| crystal | space group | system | method | remark | calculated E_g [eV] | expt. |
|---|---|---|---|---|---|---|
| HfSiN₂O | P2₁ | - | r2SCAN0 | - | 5.9 | - |
| double perovskite RuLa₂LiO₆ | - | (100)-plane biaxial strain: +1.5% | DFT-PBE | not the ground state | 0.4 | - |
| Mg₂CaSb₂ | P3̄m1 | - | GW (G0W0@PBE) | - | 1.5 | - |
| ordered ZnSe₀.₅Te₀.₅ | P3m1 | +1% uniaxial deformation along [0001] | DFT (LDA) | - | 0.4 | unstrained ZnSe0.5Te0.5 (alloy, F-43m): band gap = 2.3 eV |
| GaCuBr₄ | C2/m | +1% uniaxial deformation along [010] | DFT-r2SCAN | - | 0.6 | - |
| AgInBi2 | Immm | +2% biaxial strain in the (001) plane, other dimensions held | MS2 | - | 0.0 | - |
| tetragonal perovskite HfSrO₃ | - | - | PBE0@PBE | - | 6.7 | HfSrO3 (cubic perovskite, Pm-3m): band gap = 6.1 eV |
| Pt₂Si₃ | P6₃/mmc | (0001)-plane biaxial strain: -1.5% | revPBE | - | 0.0 | - |
| CrVRbO₆ | Imma | - | B3LYP | - | 1.9 | - |
| rock-salt LiH | - | (111)-plane biaxial strain: -3.6% | DFT-PBEsol | - | 2.7 | - |
| Cs2FBr | P4/mmm | - | DFT (LDA) | - | 4.3 | - |
| GaAgSeTe | Cc | (001)-plane biaxial strain: -2.4% | PW91 | - | 0.3 | - |